DFT results

We ran rev-vdW-DF2 on substitutional B on the Ta site 3.3 Å below the N-terminated ε-TaN(10-11) surface (B moves off-site on relaxation) (remark: this method missed its lab check on pure metals) and found that its formation energy of substitutional B at the Ta site relative to BH3(g) − 3/2 H2(g) and Ta(s) is 2.63 eV.
When CH3CH(CH3)NCCH2/NiAl(110) with mixed Al/Ni termination is calculated with rev-vdW-DF2 (remark: this method missed its lab check on binding energies), the adsorption Gibbs free energy ΔG_ads(T, p) at T = 200 °C and p = 10 Pa, harmonic approximation is -0.36 eV, the adsorption Gibbs free energy ΔG_ads(T, p) at T = 300 °C and p = 10 Pa, harmonic approximation is -0.06 eV and the adsorption Gibbs free energy ΔG_ads(T, p) at T = 400 °C and p = 10 Pa, harmonic approximation is 0.25 eV.
We ran DFT-r2SCAN on fcc silver (111) surface with 4.3 oxygen atoms per square nanometer, deposited at random sites and annealed (averaged over 2 configurations, surface cell area 117 Å²) (remark: some of the deposited atoms didn't stay) and found that its d_Ag-O (mean, added atom–substrate bonds) is 2.17 Å.
When the reaction Mo((CH3)3CN)* → Mo(CH3C(CH2)(CH3)N)* + H* on Mo(321) is calculated with optB88-vdW//rev-vdW-DF2 (remark: the same calculation in rev-vdW-DF2 missed its lab check), the activation barrier relative to the adsorbed reactant is 0.83 eV.
We ran LAK on r²SCAN geometries on an O atom (bonded to 1 In and 2 Ga; 2.91 Å from the defect) at an O vacancy holding one H (charge -1; as H on metal; the missing O was bonded to 4 In; nearest metals Ga at 1.6 Å, In at 2.2 Å, In at 2.3 Å, In at 2.6 Å and In at 3.7 Å) in amorphous In-Ga-O with In:Ga = 3:1 (remark: such values missed their lab check; a learned potential made the glass; it may ionize in a larger cell; metals trap two of the electrons, and in HSE06 such forms are almost never as stable as charge +1) and found that its ¹⁷O QCC (C_Q) is 4.24 MHz.
When the formation of VO(SiH2Cl)Cl2 from VOCl3 and SiH2 via gas-phase insertion is calculated with ωB97M-V//ωB97X-D3(BJ) (remark: this method missed its lab check on transition metals' reaction enthalpies; a species has a lower, rearranged form), the ΔrH(298 K) is -225.6 kJ/mol, the reaction Gibbs energy ΔrG at 100 °C and 1 bar is -171.7 kJ/mol, the reaction Gibbs energy ΔrG at 200 °C and 1 bar is -156.3 kJ/mol, the reaction Gibbs energy ΔrG at 300 °C and 1 bar is -140.8 kJ/mol and the reaction Gibbs energy ΔrG at 400 °C and 1 bar is -125.3 kJ/mol.
We ran rev-vdW-DF2 on the reaction CHC* → CH* + C* on Al/Co-terminated CoAl(110) and found that its C–C distance at the transition state (breaking bond) is 2.00 Å, its imaginary frequency of the transition state (magnitude, rigid slab) is 282 cm⁻¹, its net QTAIM charge on the adsorbate in the transition state is -2.47 e and its ZPE difference between transition state and initial state is -0.05 eV.
We ran rev-vdW-DF2 on H atom adsorbed on the Al-terminated RuAl(100) surface (remark: this method missed its lab check) and found that its formation energy relative to H2(g) is -0.19 eV.
We ran r²SCAN+rVV10//rev-vdW-DF2 on IrSi(011) (Si termination, axes b < a < c) with an OH adlayer (1.57 nm² of surface per periodic cell) (remark: not checked against measurements) and found that its adsorbate formation energy averaged over the layer, 0.6 nm⁻², with chemical potentials set by H2O(g) and H2(g) is -1.44 eV, its adsorbate formation energy averaged over the layer, 2.5 nm⁻², with chemical potentials set by H2O(g) and H2(g) is -1.44 eV, its adsorbate formation energy averaged over the layer, 5.1 nm⁻², with chemical potentials set by H2O(g) and H2(g) is -1.45 eV and its adsorbate formation energy averaged over the layer, 5.7 nm⁻², with chemical potentials set by H2O(g) and H2(g) is -1.31 eV.
When the reaction SiH2Br2* → SiHBr2* + H* on Si/Ti-terminated C54-TiSi2(131) (axes a < b < c) is calculated with rev-vdW-DF2 (remark: this method missed its lab check; the barrier may be too low, as DFT didn't follow the whole path; it probably has a faster way to split), the transition-state energy relative to the gas-phase reactant is -1.65 eV.
We ran ωB97M-V without VV10//ωB97X-D3(BJ) on gaseous SiMe3(dmp) (name: (3-dimethylaminopropyl)trimethylsilane) (remark: not checked against measurements) and found that its mean static electronic polarizability ⟨α⟩ is 20.5 Å³.
We ran harmonic transition-state theory on optB88-vdW//rev-vdW-DF2 on the conversion of adsorbed Ti(NH3)F4 to adsorbed Ti(NH2)(HF)F3 on the N/Ti-terminated TiN(100) surface (remark: the same calculation in rev-vdW-DF2 missed its lab check on barriers) and found that its log10 of the forward rate coefficient in s⁻¹ at 200 °C is -3.1, its log10 of the forward rate coefficient in s⁻¹ at 300 °C is -0.4, its log10 of the forward rate coefficient in s⁻¹ at 400 °C is 1.6 and its log10 of the reverse rate constant in s⁻¹ at 300 °C is 11.8.